First-principles data

ωB97M-V/SMD//B3LYP-D4 gives the reaction in water in which HO2⁻ retains its O–O bond while cleaving the Si–O bond of a Si(OH)2F-OSi(OH)3 cluster used to model SiO2 (with 3 extra explicit water molecules and 1 M etchant, via an associative route) (remark: this method missed its lab check) a Gibbs energy barrier at 25 °C (largest rise from the reactants or any minimum reached first) of 55.0 kJ/mol, a log10 of the Eyring rate per bond in s⁻¹ (25 °C, 1 mol/L of etchant) of 3.2 and a log10 of the second-order Eyring rate constant per bond in L mol⁻¹ s⁻¹ (25 °C, dilute limit) of 8.7. r2SCAN-D4/SMD//B3LYP-D4 gives the Ge(OSiH3)(SiH3)2-SiH3 + CH3C(O)OOH reaction in water (Ge–Si bond oxidation, cluster model of SiGe under native oxide) (1 M etchant, +3 explicit H2O, multi-step oxidation) (remark: this method missed its lab check; ωB97M-V's barriers for Ge and SiGe are far above those from measured etch rates) a Gibbs energy barrier at 25 °C (largest rise from the reactants or any minimum reached first) of 71.3 kJ/mol and a log10 of the Eyring rate per bond in s⁻¹ (25 °C, 1 mol/L of etchant) of 0.3. r2SCAN-D4/SMD//B3LYP-D4 gives the aqueous cleavage of the Si-O bond of SiF3-OB(OH)3⁻ (a cluster model of borosilicate glass) by F⁻ (with 3 extra explicit water molecules and 1 M etchant, via an associative route) (remark: this method missed its lab check; continuum solvation is poor at so high a charge) a Gibbs energy barrier at 25 °C (largest rise from the reactants or any minimum reached first) of 35.1 kJ/mol and a log10 of the Eyring rate per bond in s⁻¹ (25 °C, 1 mol/L of etchant) of 6.6. PBE0-D3(BJ)/SMD//B3LYP-D4 predicts that Si–N bond rupture upon HF attack on the silicon nitride model compound Si(NH2)2F-NHSiH3 in aqueous media (1 further explicit water, etchant at 1 mol/L, associative path) (remark: this method missed its lab check; probably overstates the barrier, as another protonated group would leave first; ωB97M-V's Si-N barriers are far below those from measured etch rates) has a Gibbs energy barrier at 25 °C (largest rise from the reactants or any minimum reached first) of 74.5 kJ/mol and a log10 of the Eyring rate per bond in s⁻¹ (25 °C, 1 mol/L of etchant) of -0.3. LC-ωPBE-D3(BJ)/SMD//B3LYP-D4 gives the aqueous cleavage of the Sn-O bond of Sn(OH)3-OGa(OH)2(H2O) (a cluster model of an oxide of In, Ga, Zn or Sn, such as IGZO or ITO) by HF (3 further explicit waters, etchant at 1 mol/L, a path on which the metal first binds the new group) (remark: this method missed its lab check; the metal has fewer neighbors than in many solids, so may react far more easily than its film; the metal may hold too few waters; ωB97M-V's barriers on metals are below measured ones; forms with a further bridge, which can be much lower, were left out) a Gibbs energy barrier at 25 °C (largest rise from the reactants or any minimum reached first) of 55.5 kJ/mol and a log10 of the Eyring rate per bond in s⁻¹ (25 °C, 1 mol/L of etchant) of 3.1. r2SCAN-D4/SMD//B3LYP-D4 predicts that the Ge–Si bond-breaking reaction with two HF in aqueous etching of SiGe, modeled by the Ge(SiH3)(OH)2-SiH3 cluster (3 extra explicit H2O, [preassociated etchant] = 1 M, direct route, no adduct) (remark: this method missed its lab check; ωB97M-V's barriers for Ge and SiGe are far above those from measured etch rates) has a Gibbs energy barrier at 25 °C (largest rise from the reactants or any minimum reached first) of 142.7 kJ/mol and a log10 of the Eyring rate per bond in s⁻¹ (25 °C, 1 mol/L of preassociated etchant) of -12.2. PBE0-D3(BJ)/SMD//B3LYP-D4 gives HF2⁻-induced splitting of SiF3-SnH3 (SiGeSn model cluster) at its Si–Sn bond under aqueous conditions (with 3 extra explicit water molecules and 1 M etchant, via an associative route) (remark: this method missed its lab check; rough, as its top isn't a saddle) a Gibbs energy barrier at 25 °C (largest rise from the reactants or any minimum reached first) of 28.1 kJ/mol and a log10 of the Eyring rate per bond in s⁻¹ (25 °C, 1 mol/L of etchant) of 7.9. LC-ωPBE-D3(BJ)/SMD//B3LYP-D4 gives the aqueous cleavage of the Si-O bond of SiF3-OSi(OH)F2 (a cluster model of SiO2) by OH⁻ (3 further explicit waters, etchant at 1 mol/L, associative path) (remark: this method missed its lab check) a Gibbs energy barrier at 25 °C (largest rise from the reactants or any minimum reached first) of 59.0 kJ/mol and a log10 of the Eyring rate per bond in s⁻¹ (25 °C, 1 mol/L of etchant) of 2.5.